Relaxed structures from a DFT study of these cases:
- an In dangling bond (backed by two P and one O) with added OH near the interface of Al2O3 on In-terminated InP(001)
- an In dangling bond (backed by two P and one O) near the interface of Al2O3 on In-terminated InP(001)

They can include metastable forms and reference structures, such as a clean host or a free molecule. Learned potentials proposed many of the starting structures, and made any amorphous part.

A periodic cell (Al58H2In56O99P48), relaxed in r2SCAN:
263
Lattice="11.8136 0 0 0 11.8136 0 0.3338 0.4991 31.6408" pbc="T T T"
In 6.449 5.703 0.007
In 0.494 0.143 0.069
O 7.875 10.856 0.103
In 8.983 3.052 0.156
In 2.751 3.299 0.222
In 11.514 6.28 0.166
In 6.05 0.047 0.418
In 8.903 9.222 0.879
In 2.917 9.09 0.993
P 4.508 4.744 1.54
P 7.401 1.775 1.698
P 10.281 4.642 1.698
P 1.532 1.71 1.819
P 1.351 7.402 1.839
P 7.301 7.48 1.756
P 10.628 10.769 1.841
P 4.539 10.636 2.03
In 5.879 3.265 3.139
In 8.95 0.29 3.19
In 11.803 3.182 3.188
In 3.051 6.059 3.212
In 8.83 6.084 3.246
In 11.838 9.098 3.3
In 2.957 0.316 3.383
In 5.957 8.977 3.359
P 4.526 1.764 4.736
P 10.351 1.752 4.743
P 1.533 4.602 4.678
P 7.366 4.627 4.732
P 10.347 7.565 4.704
P 7.489 10.553 4.672
P 4.407 7.565 4.776
P 1.532 10.538 4.782
In 5.982 0.202 6.159
In 11.821 0.222 6.19
In 2.984 3.164 6.213
In 8.86 3.179 6.221
In 5.923 6.102 6.227
In 11.866 6.097 6.153
In 8.906 9.065 6.193
In 2.977 9.069 6.266
P 1.507 1.675 7.673
P 7.417 1.669 7.69
P 4.45 4.627 7.7
P 10.378 4.646 7.662
P 1.489 7.563 7.686
P 7.414 7.599 7.67
P 10.369 10.536 7.676
P 4.492 10.56 7.667
In 2.987 0.196 9.147
In 11.834 3.147 9.146
In 8.903 6.121 9.138
In 8.895 0.189 9.162
In 5.931 3.144 9.161
In 2.966 6.09 9.164
In 11.82 9.038 9.154
In 5.934 9.064 9.154
P 4.455 1.67 10.633
P 10.379 1.659 10.633
P 1.483 4.626 10.64
P 7.424 4.642 10.608
P 4.464 7.557 10.618
P 1.496 10.516 10.603
P 7.411 10.526 10.632
P 10.365 7.561 10.659
In 5.957 0.212 12.106
In 2.953 3.133 12.095
In 8.905 3.17 12.079
In 5.952 6.1 12.11
In 2.945 9.008 12.059
In 8.856 9.026 12.11
In 11.838 11.964 12.115
In 11.832 6.074 12.157
P 4.448 10.478 13.477
P 1.496 1.649 13.568
P 7.436 1.719 13.555
P 4.456 4.606 13.555
P 10.378 4.568 13.634
P 1.493 7.584 13.62
P 7.412 7.554 13.636
P 10.298 10.515 13.577
In 3.004 11.941 14.949
In 5.903 3.123 15.045
In 2.999 6.07 15.038
In 5.922 9.122 15.031
In 8.928 0.292 15.073
In 11.762 2.978 15.138
In 8.881 6.025 15.1
In 11.699 8.985 15.058
P 4.63 1.402 16.44
P 1.574 4.498 16.445
P 1.389 10.576 16.389
P 4.542 7.526 16.515
P 7.28 10.736 16.466
P 7.377 4.556 16.615
P 10.402 7.418 16.639
P 10.532 1.39 16.701
In 2.782 8.886 17.619
In 8.825 9.121 17.58
In 3.056 2.855 17.67
In 8.883 2.876 17.853
In 6.327 6.429 17.985
In 11.946 5.741 18.099
In 6.078 0.348 18.441
O 1.269 7.607 18.391
O 7.293 8.108 18.634
O 10.156 4.451 18.65
In 1.052 11.719 18.651
O 1.564 1.925 18.865
O 7.809 1.466 19.109
O 4.438 3.321 19.153
O 2.682 10.322 19.203
H 10.601 4.049 19.41
O 8.583 10.256 19.404
O 3.495 6.051 19.653
O 4.342 0.705 19.755
O 5.612 10.243 19.821
O 0.739 4.631 19.925
Al 0.814 8.275 19.904
Al 7.109 9.308 19.936
Al 4.64 4.821 19.989
O 6.146 5.784 19.995
O 11.157 9.229 19.983
Al 1.137 2.918 20.253
Al 3.98 10.864 20.3
O 11.632 11.663 20.299
Al 10.052 10.703 20.359
Al 4.387 2.241 20.746
Al 7.97 1.456 20.923
O 11.745 7.058 20.888
O 11.385 2.5 20.971
O 2.242 8.333 20.997
O 6.255 2.191 21.112
Al 3.136 6.835 21.122
O 2.601 2.945 21.247
O 9.537 0.509 21.314
Al 0.479 5.512 21.423
O 7.13 8.264 21.415
Al 6.207 6.718 21.543
O 8.536 3.115 21.642
O 4.761 4.028 21.586
Al 10.799 8.44 21.662
O 9.472 9.714 21.759
Al 11.362 0.831 21.855
O 3.164 10.66 21.956
Al 10.247 3.284 22.133
Al 6.687 3.698 22.108
O 2.151 5.673 22.114
O 7.303 11.962 22.101
O 4.554 6.954 22.151
O 4.271 1.17 22.342
O 10.895 4.929 22.376
Al 2.12 9.281 22.541
O 1.239 0.938 22.562
Al 3.07 4.09 22.591
O 6.91 5.457 22.575
O 9.733 7.446 22.692
O 0.298 9.149 22.669
Al 5.954 1.077 22.788
Al 8.339 8.643 22.764
Al 8.928 11.5 22.997
Al 2.846 12.134 23.006
O 10.811 11.528 23.283
O 10.968 2.316 23.423
O 6.491 2.691 23.551
Al 10.198 6.046 23.641
O 1.576 3.766 23.748
O 2.824 8.121 23.729
O 4.127 4.766 23.87
Al 1.043 2.067 23.971
Al 3.773 6.582 23.962
O 8.443 10.033 23.951
Al 11.774 10.295 24.016
O 8.784 1.145 24.121
O 7.517 7.737 24.086
O 1.789 10.384 24.217
Al 7.193 6.03 24.269
O 2.773 1.273 24.539
O 8.897 5.212 24.451
O 6.117 0.446 24.565
O 11.677 6.391 24.573
Al 7.289 1.755 24.789
Al 1.138 5.129 24.871
O 5.248 6.837 24.895
Al 10.255 1.631 25.07
Al 2.375 8.993 25.211
O 12.044 1.442 25.408
Al 4.999 4.61 25.398
O 6.746 4.78 25.438
O 2.575 5.977 25.378
Al 8.113 8.977 25.358
O 10.966 9.59 25.411
O 6.311 9.587 25.63
O 9.407 7.617 25.773
Al 8.478 4.137 25.901
Al 11.329 7.795 25.873
O 10.172 3.324 25.955
Al 6.042 11.273 26.043
Al 3.665 1.433 26.065
O 4.577 3.003 26.127
Al 5.372 8.172 26.076
O 7.776 2.51 26.246
O 3.694 8.773 26.336
O 1.008 4.297 26.446
O 1.218 8.339 26.35
O 9.696 0.476 26.469
O 4.533 11.842 26.733
O 8.564 9.741 26.943
Al 10.237 10.539 26.894
Al 0.728 0.992 27
O 4.471 5.349 27.027
Al 2.595 5.103 27.146
Al 11.375 3.602 27.232
O 11.081 6.55 27.188
Al 9.315 6.655 27.247
O 12.038 11.189 27.237
O 2.365 1.465 27.309
O 6.56 7.466 27.252
O 8.647 5.051 27.443
O 6.902 12.101 27.398
Al 8.397 1.293 27.578
Al 2.576 8.112 27.725
Al 4.795 3.662 27.891
O 11.507 2.008 28.039
O 1.912 6.45 28.098
Al 5.545 6.337 28.269
Al 7.658 8.86 28.292
O 3.052 3.813 28.375
O 10.806 9.428 28.42
O 4.15 7.58 28.508
Al 5.366 12.187 28.527
O 4.866 2.089 28.614
O 6.156 4.632 28.63
Al 12.075 6.146 28.551
O 8.839 7.473 28.681
O 6.105 9.692 28.672
O 8.576 2.679 28.753
O 11.655 4.444 28.812
O 1.99 9.543 28.836
Al 0.396 10.382 28.772
Al 3.048 1.94 28.944
Al 7.882 4.256 28.907
O 9.195 12.117 29.015
O 3.673 11.96 29.335
Al 10.627 1.241 29.41
Al 5.157 8.562 29.579
Al 10.023 8.4 29.69
O 11.478 7.121 29.807
O 8.491 9.546 29.797
O 6.088 7.086 29.935
O 11.771 11.73 29.89
Al 3.009 10.515 29.964
Al 8.023 11.213 29.987
O 6.434 12.055 30.006
O 1.722 2.168 30.142
Al 0.548 3.505 30.171
O 8.115 4.833 30.613
O 10.894 2.495 30.722
O 4.146 9.377 30.713
H 4.27 2.978 30.869
O 1.268 4.75 31.192
O 10.378 8.428 31.445
O 2.09 10.841 31.419

A periodic cell (Al58H2In56O99P48), relaxed in r2SCAN:
263
Lattice="11.8136 0 0 0 11.8136 0 0.3338 0.4991 31.6408" pbc="T T T"
In 6.463 5.712 0.005
In 0.509 0.142 0.068
In 8.994 3.05 0.146
O 7.89 10.855 0.1
In 2.763 3.307 0.218
In 11.507 6.297 0.164
In 6.064 0.049 0.413
In 8.924 9.236 0.896
In 2.938 9.095 1.003
P 4.515 4.764 1.542
P 7.408 1.785 1.696
P 10.285 4.653 1.694
P 1.54 1.725 1.82
P 1.354 7.417 1.841
P 7.311 7.497 1.761
P 10.641 10.79 1.853
P 4.551 10.655 2.036
In 5.891 3.287 3.137
In 8.961 0.316 3.197
In 11.818 3.208 3.186
In 3.06 6.081 3.214
In 8.842 6.104 3.248
In 0.04 9.121 3.308
In 2.97 0.342 3.385
In 5.973 9.002 3.364
P 4.533 1.796 4.741
P 10.358 1.789 4.747
P 1.537 4.635 4.687
P 7.371 4.656 4.735
P 10.352 7.596 4.71
P 7.496 10.586 4.682
P 4.413 7.598 4.778
P 1.542 10.573 4.79
In 5.992 0.242 6.168
In 11.832 0.265 6.192
In 2.996 3.203 6.218
In 8.872 3.22 6.226
In 5.933 6.141 6.229
In 11.876 6.139 6.163
In 8.918 9.103 6.2
In 2.993 9.111 6.271
P 1.513 1.723 7.682
P 7.423 1.718 7.699
P 4.455 4.676 7.707
P 10.379 4.696 7.673
P 1.497 7.617 7.695
P 7.417 7.645 7.677
P 4.498 10.606 7.681
P 10.375 10.587 7.681
In 2.994 0.249 9.158
In 8.905 0.244 9.168
In 5.944 3.202 9.168
In 11.845 3.205 9.151
In 2.978 6.149 9.171
In 8.905 6.176 9.151
In 5.945 9.115 9.166
In 11.834 9.105 9.162
P 4.462 1.732 10.64
P 10.381 1.727 10.641
P 1.483 4.696 10.644
P 7.424 4.703 10.629
P 4.47 7.617 10.634
P 1.49 10.594 10.628
P 7.422 10.585 10.643
P 10.373 7.632 10.659
In 11.838 0.246 12.144
In 5.97 0.281 12.11
In 2.966 3.211 12.089
In 8.917 3.239 12.093
In 5.953 6.164 12.139
In 2.944 9.073 12.064
In 8.878 9.099 12.121
In 11.833 6.153 12.162
P 4.441 10.561 13.47
P 1.489 1.774 13.589
P 7.446 1.792 13.572
P 4.445 4.67 13.578
P 10.371 4.66 13.649
P 7.452 7.611 13.641
P 1.491 7.656 13.627
P 10.311 10.595 13.607
In 3.014 0.244 14.929
In 5.948 9.195 14.977
In 8.897 0.333 15.088
In 5.901 3.187 15.061
In 2.942 6.101 15.061
In 11.724 9.068 15.089
In 11.855 3.21 15.168
In 8.912 6.11 15.168
P 4.575 7.575 16.418
P 1.399 10.713 16.378
P 4.601 1.504 16.457
P 7.238 10.809 16.473
P 7.364 4.616 16.632
P 1.491 4.726 16.629
P 10.449 1.649 16.677
P 10.435 7.514 16.693
In 2.848 8.978 17.452
In 8.769 9.155 17.534
In 3.012 2.985 17.66
In 8.841 3.044 18.047
In 6.25 6.466 17.989
In 0.373 0.393 18.215
O 1.371 7.798 18.375
In 6.021 0.391 18.463
In 11.925 6.046 18.491
O 7.268 8.122 18.609
O 1.516 2.017 18.8
O 9.982 4.705 18.821
O 7.808 1.479 19.113
O 4.434 3.279 19.16
O 2.612 10.047 19.297
O 8.589 10.25 19.374
H 9.486 5.154 19.518
O 3.51 6.01 19.643
O 4.262 0.641 19.74
Al 1.237 8.876 19.743
O 5.589 10.228 19.812
Al 7.102 9.304 19.933
O 0.819 4.606 19.958
Al 4.65 4.779 19.997
O 6.155 5.753 19.988
O 11.358 9.3 19.996
O 11.54 11.749 20.121
Al 1.127 2.911 20.257
Al 10.077 10.645 20.332
Al 3.916 10.789 20.286
Al 4.346 2.183 20.744
O 11.634 6.906 20.652
Al 7.959 1.415 20.93
O 11.391 2.459 20.979
O 6.231 2.136 21.101
Al 3.108 6.775 21.117
O 2.209 8.251 21.101
O 9.515 0.453 21.323
O 2.6 2.887 21.254
Al 0.46 5.493 21.419
O 7.132 8.226 21.388
Al 6.197 6.693 21.545
Al 10.902 8.322 21.518
O 8.528 3.082 21.62
O 4.756 3.985 21.59
O 9.523 9.561 21.638
Al 11.353 0.79 21.799
O 3.127 10.604 21.959
Al 10.25 3.248 22.117
Al 6.654 3.657 22.104
O 2.134 5.636 22.139
O 4.539 6.901 22.143
O 7.292 11.924 22.105
O 4.26 1.111 22.334
O 10.91 4.876 22.401
O 1.218 0.884 22.541
Al 3.053 4.046 22.598
O 6.902 5.415 22.562
O 9.798 7.372 22.643
Al 2.118 9.212 22.608
Al 8.417 8.567 22.699
O 0.297 9.027 22.682
Al 5.939 1.027 22.789
Al 8.926 11.49 22.995
Al 2.826 12.089 22.988
O 10.816 11.45 23.21
O 10.947 2.276 23.427
O 6.484 2.643 23.541
Al 10.208 6.003 23.646
O 1.576 3.709 23.757
O 2.854 8.082 23.785
O 4.126 4.721 23.87
O 8.494 9.975 23.879
Al 1.014 2.015 23.951
Al 3.779 6.537 23.959
O 7.552 7.692 24.035
Al 11.74 10.207 23.979
O 8.783 1.102 24.133
O 1.758 10.317 24.224
Al 7.193 5.994 24.255
O 8.895 5.174 24.448
O 2.759 1.213 24.528
O 6.117 0.406 24.566
O 11.682 6.345 24.59
Al 7.283 1.719 24.788
Al 1.14 5.08 24.872
O 5.264 6.805 24.879
Al 10.246 1.618 25.084
Al 2.371 8.959 25.248
Al 8.129 8.943 25.304
O 12.031 1.404 25.403
Al 4.995 4.567 25.399
O 6.741 4.743 25.427
O 2.579 5.924 25.386
O 10.96 9.55 25.411
O 6.319 9.55 25.589
O 9.406 7.577 25.758
Al 8.47 4.111 25.901
Al 11.329 7.752 25.873
O 10.166 3.299 25.969
Al 6.046 11.23 26.044
Al 3.659 1.39 26.051
O 4.572 2.962 26.127
Al 5.373 8.144 26.056
O 7.775 2.479 26.24
O 1.213 8.301 26.378
O 3.698 8.735 26.367
O 9.694 0.451 26.477
O 1.005 4.259 26.453
O 4.534 11.804 26.727
O 8.555 9.713 26.905
Al 10.234 10.508 26.883
Al 0.725 0.958 26.991
O 4.47 5.315 27.027
Al 2.59 5.068 27.146
Al 11.374 3.573 27.24
O 11.069 6.52 27.196
Al 9.303 6.631 27.241
O 12.039 11.157 27.236
O 2.363 1.43 27.299
O 6.538 7.442 27.25
O 8.628 5.031 27.441
O 6.904 12.069 27.397
Al 8.392 1.272 27.583
Al 2.571 8.07 27.751
Al 4.792 3.628 27.894
O 11.513 1.977 28.041
O 1.902 6.408 28.109
Al 5.532 6.314 28.275
Al 7.636 8.847 28.261
O 3.048 3.776 28.375
O 10.789 9.413 28.417
O 4.131 7.533 28.549
Al 5.362 12.145 28.522
O 4.866 2.054 28.616
O 6.141 4.611 28.647
Al 12.062 6.119 28.559
O 6.068 9.678 28.63
O 8.823 7.462 28.664
O 8.549 2.662 28.755
O 11.646 4.415 28.82
Al 0.389 10.352 28.772
Al 3.046 1.905 28.933
Al 7.87 4.243 28.91
O 1.979 9.507 28.857
O 9.198 12.108 29.024
O 3.664 11.929 29.325
Al 10.642 1.211 29.415
Al 5.152 8.547 29.574
Al 9.996 8.391 29.679
O 11.453 7.1 29.807
O 8.458 9.532 29.772
O 6.106 7.086 29.931
O 11.779 11.7 29.896
Al 3.002 10.491 29.971
Al 8.027 11.202 29.987
O 6.429 12.022 30.007
O 1.728 2.144 30.144
Al 0.558 3.486 30.173
O 8.12 4.831 30.612
O 10.903 2.473 30.725
O 4.155 9.367 30.719
H 4.29 2.986 30.878
O 1.275 4.737 31.189
O 10.373 8.446 31.431
O 2.102 10.837 31.433

A periodic cell (Al58H2In56O99P48), relaxed in r2SCAN:
263
Lattice="11.8136 0 0 0 11.8136 0 0.3338 0.4991 31.6408" pbc="T T T"
In 0.516 0.134 0.066
In 8.993 3.054 0.128
In 11.503 6.301 0.148
O 7.901 10.853 0.106
In 2.76 3.325 0.217
In 6.075 0.05 0.422
In 8.943 9.242 0.904
In 2.95 9.093 1.006
P 4.522 4.784 1.536
P 7.416 1.798 1.691
P 10.288 4.659 1.684
P 1.548 1.733 1.817
P 1.355 7.42 1.836
P 7.32 7.508 1.754
P 10.653 10.804 1.856
P 4.555 10.662 2.036
In 5.905 3.311 3.124
In 8.976 0.34 3.191
In 11.834 3.228 3.174
In 3.076 6.101 3.208
In 8.858 6.12 3.235
In 0.062 9.137 3.302
In 2.986 0.364 3.38
In 5.992 9.019 3.356
P 4.552 1.821 4.732
P 10.375 1.814 4.74
P 1.555 4.656 4.678
P 7.388 4.679 4.727
P 10.367 7.619 4.7
P 7.513 10.609 4.673
P 4.43 7.621 4.774
P 1.559 10.596 4.785
In 0.091 6.174 6.146
In 6.018 0.275 6.155
In 11.856 0.297 6.181
In 3.022 3.233 6.206
In 8.897 3.255 6.216
In 5.961 6.173 6.217
In 8.944 9.136 6.188
In 3.021 9.146 6.261
P 1.54 1.757 7.672
P 7.448 1.753 7.687
P 4.484 4.708 7.694
P 10.412 4.734 7.657
P 1.521 7.657 7.683
P 7.445 7.681 7.667
P 4.526 10.645 7.672
P 10.399 10.624 7.672
In 3.028 0.294 9.145
In 11.881 3.252 9.135
In 3.014 6.196 9.145
In 8.953 6.225 9.131
In 11.869 9.153 9.149
In 8.938 0.291 9.155
In 5.976 3.243 9.155
In 5.982 9.161 9.151
P 4.489 1.782 10.634
P 10.417 1.78 10.626
P 1.524 4.748 10.626
P 7.478 4.742 10.599
P 4.506 7.66 10.612
P 1.525 10.645 10.619
P 7.454 10.637 10.631
P 10.411 7.682 10.652
In 2.984 9.119 12.041
In 6.004 0.335 12.095
In 11.882 0.315 12.127
In 3.005 3.278 12.079
In 8.963 3.293 12.084
In 6.021 6.217 12.089
In 11.891 6.213 12.144
In 8.927 9.167 12.107
P 4.54 4.717 13.541
P 4.471 10.612 13.451
P 7.49 1.842 13.559
P 1.505 1.869 13.59
P 10.413 4.738 13.632
P 1.535 7.721 13.623
P 7.489 7.669 13.603
P 10.369 10.664 13.59
In 3.035 0.311 14.881
In 6.018 9.267 14.943
In 3.069 6.195 14.98
In 8.933 0.372 15.07
In 5.961 3.235 15.062
In 9.034 6.275 15.143
In 11.73 9.108 15.102
In 11.827 3.277 15.181
P 4.701 1.468 16.421
P 4.616 7.679 16.412
P 1.394 10.845 16.363
P 1.743 4.664 16.524
P 7.309 10.832 16.469
P 7.452 4.717 16.592
P 10.409 1.751 16.701
P 10.567 7.54 16.729
In 2.978 9.232 17.399
In 8.867 9.166 17.502
In 3.088 2.832 17.676
In 6.313 6.529 17.934
In 8.67 3.042 18.063
In 0.338 0.514 18.215
O 1.523 7.995 18.312
In 6.037 0.341 18.471
In 1.355 5.997 18.614
O 7.311 8.183 18.562
O 1.498 2.111 18.869
O 7.76 1.467 19.148
O 4.417 3.319 19.18
O 2.714 10.131 19.312
O 8.652 10.293 19.331
O 9.883 4.18 19.49
O 4.258 0.683 19.724
Al 1.323 9.027 19.72
H 10.389 3.378 19.757
O 3.222 5.911 19.758
O 5.665 10.304 19.82
O 6.017 5.839 19.891
Al 7.181 9.339 19.911
O 0.665 4.624 20.004
Al 4.575 4.813 20.034
O 11.478 9.417 20.048
O 11.502 11.856 20.103
Al 10.108 10.675 20.333
Al 3.977 10.848 20.347
Al 1.125 2.964 20.379
O 11.215 6.935 20.363
Al 10.936 5.286 20.563
Al 4.344 2.197 20.772
Al 7.893 1.374 20.975
O 11.331 2.504 21.029
O 6.176 2.092 21.141
O 2.11 8.213 21.079
O 2.619 2.941 21.295
Al 3.062 6.782 21.288
O 7.209 8.229 21.329
O 9.489 0.461 21.354
Al 6.24 6.725 21.478
Al 10.9 8.311 21.463
O 4.78 4.003 21.597
O 9.532 9.562 21.597
O 8.415 2.977 21.734
Al 11.333 0.798 21.83
O 4.625 7.047 21.978
O 3.108 10.568 21.959
O 7.258 11.886 22.14
Al 10.099 3.16 22.242
Al 6.607 3.63 22.151
O 10.532 4.856 22.231
O 4.219 1.048 22.339
O 1.208 0.895 22.54
O 6.895 5.414 22.511
O 2.484 5.737 22.554
Al 2.086 9.176 22.61
Al 3.062 4.042 22.694
O 9.815 7.404 22.659
Al 8.435 8.563 22.682
O 0.275 8.985 22.695
Al 5.895 0.99 22.83
Al 8.91 11.479 23.013
Al 2.785 12.026 23.028
O 10.81 11.433 23.206
O 10.928 2.245 23.473
O 6.421 2.607 23.587
Al 10.153 5.983 23.598
O 1.551 3.659 23.771
O 2.88 8.089 23.776
Al 3.655 6.403 23.946
O 8.501 9.956 23.872
Al 1.015 1.984 23.991
O 4.196 4.569 23.959
O 7.535 7.681 24.002
Al 11.714 10.171 23.973
O 8.761 1.083 24.158
Al 7.111 5.994 24.232
O 1.742 10.319 24.206
O 8.858 5.163 24.446
O 2.745 1.171 24.558
O 11.625 6.278 24.563
O 6.09 12.182 24.6
Al 7.251 1.689 24.821
Al 1.113 5.059 24.828
O 5.219 6.771 24.795
Al 10.222 1.588 25.13
Al 2.368 8.94 25.23
Al 8.107 8.916 25.288
O 12.012 1.365 25.425
O 6.74 4.738 25.443
O 2.549 5.879 25.398
O 10.938 9.528 25.41
Al 5.024 4.461 25.457
O 6.299 9.517 25.569
O 9.376 7.565 25.751
Al 11.302 7.712 25.837
Al 8.453 4.106 25.897
O 10.144 3.274 25.979
Al 5.343 8.096 25.981
Al 3.653 1.336 26.081
Al 6.033 11.183 26.078
O 4.603 2.876 26.2
O 7.762 2.467 26.257
O 1.194 8.268 26.34
O 0.979 4.232 26.433
O 3.683 8.7 26.362
O 9.671 0.428 26.502
O 4.518 11.752 26.763
O 8.522 9.699 26.893
Al 10.211 10.477 26.883
Al 0.71 0.926 27.011
O 4.45 5.266 27.03
Al 2.559 5.032 27.131
Al 11.363 3.553 27.236
O 11.043 6.505 27.182
Al 9.277 6.617 27.229
O 6.49 7.417 27.216
O 12.019 11.126 27.241
O 2.349 1.389 27.318
O 8.613 5.014 27.447
O 6.886 12.054 27.418
Al 8.368 1.263 27.607
Al 2.55 8.035 27.732
Al 4.766 3.591 27.946
O 11.5 1.958 28.05
O 1.874 6.38 28.096
Al 7.597 8.833 28.244
Al 5.502 6.295 28.257
O 3.014 3.742 28.381
O 10.753 9.399 28.42
Al 12.034 6.102 28.544
Al 5.339 12.105 28.547
O 4.097 7.497 28.555
O 8.787 7.451 28.648
O 6.028 9.669 28.605
O 4.844 2.021 28.684
O 6.116 4.596 28.666
O 8.516 2.651 28.782
O 11.634 4.397 28.815
Al 0.362 10.324 28.776
Al 7.85 4.238 28.912
O 1.948 9.469 28.855
Al 3.024 1.864 28.951
O 9.184 12.101 29.044
O 3.634 11.89 29.341
Al 10.636 1.191 29.427
Al 5.123 8.529 29.553
Al 9.958 8.374 29.671
O 11.411 7.073 29.796
O 8.418 9.512 29.766
O 6.103 7.087 29.907
O 11.772 11.679 29.901
Al 2.969 10.45 29.971
Al 8.018 11.185 29.997
O 6.412 11.981 30.028
O 1.715 2.122 30.163
Al 0.554 3.476 30.168
O 8.116 4.841 30.609
O 10.899 2.463 30.728
O 4.135 9.337 30.716
H 4.291 3.019 30.878
O 1.267 4.732 31.183
O 10.37 8.454 31.416
O 2.083 10.807 31.441
In 6.795 6.229 31.626
